Calculated properties

compound & system & method & quadrupole coupling eQVzz/h of ⁶⁹Ga [MHz] & net spin on the atom (in its Voronoi cell) [electrons] \\
\hline
wurtzite GaN & Be-vacancy pair (Be$_\text{Ga}$–V$_\text{Ga}$), charge -1, spin 3/2, about C1 symmetry, nucleus: Ga with 4 N at 1.92 to 1.95 Å, 5.23 Å from the atom with the most spin & PBEsol on HSE06 geometries & 9.40 & -0.002 \\